DFT results

According to DFT-r2SCAN, MgRh2Sn4 (R-3m, #166) has a V_zz(Mg) of -2.89 ×10²¹ V/m², an EFG asymmetry (Mg) of 0.00, an absolute value of the nuclear quadrupole coupling constant of magnesium of 13.9 MHz, a Mg NQR frequency ν_NQR (highest line) of 4.17 MHz, a V_zz(Rh) of 1.82 ×10²¹ V/m² and an EFG asymmetry (Rh) of 0.00.
At the DFT-r2SCAN level, Zr3CoAs2 (Pnma) shows a V_zz(Co) of -2.61 ×10²¹ V/m², an EFG asymmetry (Co) of 0.78, an absolute value of the nuclear quadrupole coupling constant of cobalt of 26.5 MHz and a Co NQR frequency ν_NQR (highest line) of 5.32 MHz.
According to DFT-r2SCAN, Sr3Zn2In (Cmmm) has a V_zz(Zn) of -0.98 ×10²¹ V/m², an EFG asymmetry (Zn) of 0.40, an absolute value of the nuclear quadrupole coupling constant of zinc of 2.90 MHz, a Zn NQR frequency ν_NQR (highest line) of 0.844 MHz, a V_zz(In) of 3.77 ×10²¹ V/m² and an EFG asymmetry (In) of 0.02.
At the DFT-r2SCAN level, Nb2RhGa3 (P6_3/mmc, #194) shows a V_zz(Nb) of -1.14 ×10²¹ V/m², an EFG asymmetry (Nb) of 0.00, an absolute value of the nuclear quadrupole coupling constant of niobium of 8.83 MHz, a Nb NQR frequency ν_NQR (highest line) of 1.47 MHz, a V_zz(Rh) of 2.06 ×10²¹ V/m² and an EFG asymmetry (Rh) of 0.00.
At the DFT-r2SCAN level, Sc2RhAl (P4/mmm, #123) shows a V_zz(Sc) of 1.96 ×10²¹ V/m², an EFG asymmetry (Sc) of 0.88, an absolute value of the nuclear quadrupole coupling constant of scandium of 10.4 MHz, a Sc NQR frequency ν_NQR (highest line) of 2.05 MHz, a V_zz(Rh) of 3.73 ×10²¹ V/m² and an EFG asymmetry (Rh) of 0.00.
At the DFT-r2SCAN level, VCoAs (Pnma, #62) shows a V_zz(V) of 1.75 ×10²¹ V/m², an EFG asymmetry (V) of 0.77, an absolute value of the nuclear quadrupole coupling constant of vanadium of 2.20 MHz, a V NQR frequency ν_NQR (highest line) of 0.443 MHz, a V_zz(Co) of 0.86 ×10²¹ V/m² and an EFG asymmetry (Co) of 0.87.
At the r²SCAN+rVV10 level, Sb4SiTe7 (P-3m1, #164) shows a V_zz(Si) of 0.186 ×10²¹ V/m² and an EFG asymmetry (Si) of 0.00.
At the r²SCAN+rVV10 level, TlAgCuBr3 (P2_1/m, #11) shows a V_zz(Tl) of -5.22 ×10²¹ V/m², an EFG asymmetry (Tl) of 0.77, a V_zz(Ag) of 1.30 ×10²¹ V/m², an EFG asymmetry (Ag) of 0.23, a V_zz(Cu) of -1.24 ×10²¹ V/m² and an EFG asymmetry (Cu) of 0.01.
According to r²SCAN+U+rVV10, RbInCrCl6 (C2, #5) has a V_zz(Rb) of -2.85 ×10²¹ V/m², an EFG asymmetry (Rb) of 0.02, an absolute value of the nuclear quadrupole coupling constant of rubidium of 9.19 MHz, a Rb NQR frequency ν_NQR (highest line) of 4.60 MHz, a V_zz(In) of 4.02 ×10²¹ V/m² and an EFG asymmetry (In) of 0.81.
According to DFT-r2SCAN, Sc5RhIn4 (P4/mmm, #123) has a V_zz(Rh) of 2.89 ×10²¹ V/m² and an EFG asymmetry (Rh) of 0.00.
At the DFT-r2SCAN level, Ca2Pd4GeAs3 (P-4m2, #115) shows a V_zz(Ca) of 0.69 ×10²¹ V/m², an EFG asymmetry (Ca) of 0.78, an absolute value of the nuclear quadrupole coupling constant of calcium of 0.681 MHz, a Ca NQR frequency ν_NQR (highest line) of 0.136 MHz, a V_zz(Ge) of -10.4 ×10²¹ V/m² and an EFG asymmetry (Ge) of 0.00.
According to DFT-r2SCAN, Y6In2O (Fm-3m, #225) has a V_zz(Y) of -5.25 ×10²¹ V/m², an EFG asymmetry (Y) of 0.00, a V_zz(In) of 0.00 ×10²¹ V/m² and a V_zz(O) of 0.00 ×10²¹ V/m².
At the r²SCAN+rVV10 level, CsIn2Bi2 (I4/mmm) shows a V_zz(Cs) of 0.04 ×10²¹ V/m², an EFG asymmetry (Cs) of 0.00, an absolute value of the nuclear quadrupole coupling constant of cesium of 0.0034 MHz, a Cs NQR frequency ν_NQR (highest line) of 0.0007 MHz, a V_zz(In) of -2.85 ×10²¹ V/m² and an EFG asymmetry (In) of 0.00.
According to r²SCAN+rVV10, Na2BaAs4 (C2/c) has a V_zz(Na) of -0.50 ×10²¹ V/m², an EFG asymmetry (Na) of 0.90, an absolute value of the nuclear quadrupole coupling constant of sodium of 1.25 MHz, a Na NQR frequency ν_NQR (highest line) of 0.702 MHz, a V_zz(Ba) of 9.35 ×10²¹ V/m² and an EFG asymmetry (Ba) of 0.94.
At the DFT-r2SCAN level, EuPd2Sn2 (P4/nmm, #129) shows a V_zz(Eu) of 3.03 ×10²¹ V/m², an EFG asymmetry (Eu) of 0.06, an absolute value of the nuclear quadrupole coupling constant of europium of 66.1 MHz and a Eu NQR frequency ν_NQR (highest line) of 19.8 MHz.
According to r²SCAN+rVV10, Na2AcPuSe4 (P2/m, #10) has a V_zz(Ac) of 10.4 ×10²¹ V/m² and an EFG asymmetry (Ac) of 0.54.